Calculated properties

When Cu<sub>2</sub>MgTiSe<sub>4</sub> (space group I-42m, No. 121) is calculated with DFT-HSE06, the calculated band gap is 1.74 eV.

When C<sub>9</sub>H<sub>6</sub>O<sub>4</sub> (space group P2<sub>1</sub>/c, No. 14) is calculated with r²SCAN+rVV10, the calculated band gap is 2.93 eV.

When Ca<sub>3</sub>SnS<sub>4</sub> (space group P4/mmm, No. 123) is calculated with DFT-HSE06, the calculated band gap is 0.74 eV.

When Ta2NbSe6 (space group C2/m) is calculated with r²SCAN+rVV10, the calculated band gap is 0.00 eV.

When UPb2S4I (space group C2/m) is calculated with DFT-HSE06, the calculated band gap is 1.59 eV.

When Cs<sub>2</sub>TlUCl<sub>8</sub> (space group P2/m, No. 10) is calculated with DFT-HSE06, the calculated band gap is 1.46 eV.

When AlGeSe<sub>3</sub> (space group P-31m, No. 162) is calculated with DFT-HSE06, the calculated band gap is 2.08 eV.

We ran DFT-HSE06 on NiPd<sub>2</sub> (space group I4/mmm, No. 139) and found that its calculated band gap is 0.00 eV.